compound & case & method & remark & result \\
\hline
bare cubic TaN(100), distorted & C atom (in C3H9Si; bonded to 3 H and Si; one of 3 alike) of reacted SiMe3(NMe2) (split into C3H9Si (on N) and C2H6N (on Ta)), coverage 0.65 per nm² & r2SCAN+rVV10 & the thin slab distorts; the surface is metastable, as it has a lower form; other products may be lower & length of the shortest carbon–hydrogen bond 1.09 Å; longest C–H bond length 1.10 Å; bond distance R(C–Si) 1.87 Å; z − z(top heavy atom of the adsorbate-free surface) 2.7 Å \\
Si dangling bond back-bonded to one Ge, one O and one Si near the interface of HfO₂/SiO₂ on Si₀.₇₅Ge₀.₂₅(001) pseudomorphically strained to Si & 0.6 Å into the Si0.75Ge0.25 from interface 1, the upper (001) face of Si0.75Ge0.25 against SiO2, total charge 0, reaction: Si• + H2 → Si-H + H & HISS & one path at one site in one model; the released atom ends up bonded, not free; the same calculation in HSE06 missed its lab check & Ea (forward) 1.03 eV; barrier height for the reverse reaction 1.02 eV; energy of reaction (final minus initial state) 0.01 eV \\
In-Ga-Zn oxide (amorphous, 10:1:1 metal atomic ratio) & O atom (bonded to 4 In at 2.14 to 2.33 Å), sample 1, generated by quenching, no defect introduced & r2SCAN with semicore states & such values missed their lab check; a learned potential made the glass & electric quadrupole coupling constant C_Q of the O-17 nucleus 1.24 MHz \\
aqueous cleavage of the Si-O bond of Si(CH3)3-OSi(OH)3 (a cluster model of a silylated oxide or low-k film) by H3PO4 & explicit solvation by 3 extra waters, 1 molar etchant, direct channel, not via an adduct & LC-ωPBE-D3(BJ)/SMD//B3LYP-D4 & this method missed its lab check & complexation free energy at 25 °C (reactant complex minus separated reactants) 15.5 kJ mol⁻¹; Gibbs energy of the transition state relative to the separated reactants (Si-O forms, Si-O breaks and H transfer, 25 °C) 106.0 kJ/mol; ΔG of the product complex vs. separated reactants (25 °C) 11.4 kJ mol⁻¹ \\
bare rutile SnO2(110) & ordered monolayer of the thiol C8H18S (R-SH → RS* + H*, R = octyl, H* on a surface anion), Γ = 3.11 molecules nm⁻², 2/cell & rev-vdW-DF2 & this kind of calculation missed its lab check; sensitive to the slab's thickness; such changes were mostly too negative & coating-induced work function change Δφ from the vacuum level shift under flat-band conditions -1.40 eV \\
2×1-reconstructed Si(100) with both atoms of each dimer terminated by one H apiece & bis(cyclopentadienyl)dihydridomolybdenum adsorbed, 1.18 nm² surface unit cell & r2SCAN+rVV10 & - & change in surface dipole moment per simulation cell upon adsorption (positive when its positive end faces outward) -0.11 e Å; ΔZPE for adsorption 0.01 eV; harmonic-limit adsorption entropy at 250 °C, 1 bar -173 J/(mol K) \\
amorphous In-Ga-Zn oxide (In:Ga:Zn = 3:1:2) & O atom (bonded to 1 In and 2 Ga; 2.74 Å from the defect) at an O vacancy holding two H (charge +2; as one H on metal and a hydroxyl; the missing O was bonded to 2 In and 1 Ga; nearest metals Ga at 1.8 Å, In at 2.2 Å, In at 2.4 Å, Ga at 3.4 Å and Zn at 3.5 Å) & HSE06 on r2SCAN geometries & such values missed their lab check; a learned potential made the glass & electric quadrupole coupling constant C_Q of the O-17 nucleus 4.65 MHz \\
Hf-alloyed CaTiO₃ perovskite with 6 Hf on the Ti sublattice per 8 formula units & P1, one SQS, σij = 0, pseudocubic frame with a ≤ b ≤ c & LDA & the same calculation in r2SCAN+rVV10 missed its lab check; the cell is polar, so this may be a frozen ferroelectric's response & soft TO mode frequency for E ∥ a 89 cm-1; ω_soft (E ∥ b) 185 cm-1; soft phonon frequency for polarization along c 165 cm-1; ratio of the soft-mode dielectric strength to the ionic permittivity along a 0.28; soft-mode fraction of the ionic dielectric constant along b 0.20; soft-mode fraction of the ionic dielectric constant along c 0.09 \\
PF₃⁻ formation from RhH(PF₃) by gas-phase DEA with loss of neutral RhH & - & CCSD(T)//ωB97X-D3(BJ) & not checked against measurements & thermochemical onset at 0 K 2.69 eV \\
InGaZnO₄ with an amorphous structure & Ga atom (bonded to 4 O at 1.83 to 1.84 Å), sample 6, generated by quenching, no defect introduced & LAK on r2SCAN geometries & such values missed their lab check; a learned potential made the glass & ⁷¹Ga quadrupolar coupling constant C_Q 9.5 MHz \\
diamond (C) & S substitutional, charge state +1, 1 unpaired electron, free-carrier scattering neglected, defect concentration 1 × 10²⁰ cm⁻³ & r2SCAN + T-matrix and Boltzmann transport & this method missed its lab check on dopants that give free carriers; leaves out scattering by the defect's spin or reorientation & κL reduction at 300 K 75 %; defect contribution to the thermal resistivity at 300 K 1.3 m K/kW \\
NiHBr⁻(g) → NiBr(g) + H⁻(g) & - & ωB97M-V//ωB97X-D3(BJ) & not checked against measurements & ΔE of dissociation at 0 K 4.11 eV \\
GaMe3 adsorbed on aminated monoclinic HfO2(001), with 3.8 bridging NH2 and 3.8 bridging OH per nm² & not dissociated, surface concentration 0.95E14 cm-2 & HSE06-D3//r2SCAN+rVV10 & not checked against measurements; the surface is metastable, as it has a lower form & adsorption energy, defined as E(adsorbate/surface) − E(surface) − E(free adsorbate) -1.18 eV \\
transition state for the oxidative addition reaction Pt(CH₃)₂ + CH₃OH → PtH(CH₃O)(CH₃)₂ in the gas phase & singlet PES & ωB97X-D3(BJ) & - & imaginary frequency magnitude 919 cm-1; net Hirshfeld charge on the first reactant moiety 0.21 e \\
H-transfer step from adsorbed CH₃C(CH)N to the Mo(321) surface, CH₃C(CH)N* → CH₃C(C)N* + H* & - & optB88-vdW//rev-vdW-DF2 & the same calculation in rev-vdW-DF2 missed its lab check & activation barrier relative to the adsorbed reactant 0.90 eV \\
amorphous In-Ga oxide (In:Ga = 3:1) & O atom (bonded to 4 In; to 3 In without the defect; 2.58 Å from the defect) at interstitial H (charge -1; as a hydroxyl; nearest metals In at 2.5 Å, In at 2.5 Å, In at 2.8 Å, In at 3.0 Å and In at 3.1 Å) & LAK on r2SCAN geometries & such values missed their lab check; a learned potential made the glass; it may ionize in a larger cell; metals trap two of the electrons, and in HSE06 such forms are almost never as stable as charge +1; includes a lasting rearrangement of the glass & electric quadrupole coupling constant C_Q of the O-17 nucleus -2.41 MHz \\